Computed values

DFT (r2SCAN) run on Ru_Sc substitutional defect at the Al3Sc(111)/Ti(0001) coincidence-lattice interface, substitutional Sc site, distance to interface 3.6 Å, area per solute atom 0.87 nm², surface unit cell ratio 1:4, rotation angle 0°, Ti strain -1.6% and -1.6% (remark: not checked against measurements; an idealized interface, with no sites tried inside the Ti) finished: energy change on moving the solute from a substitutional site in bulk Al3Sc to the segregation site = -0.01 eV
DFT (PBEsol) run on Ti_Sc substitutional defect at the coincidence-site interface of Al3Sc(111) and Ta-terminated WC-structured TaN(0001), 1 solute per 0.87 nm², 1:4 surface unit cell match, twist angle 0°, TaN strain -1.6% and -1.6% (remark: not checked against measurements; an idealized interface, with no sites tried inside the TaN) finished: min E_seg vs. substitutional solute in bulk Al3Sc (E_seg < 0: segregation favored) = -0.34 eV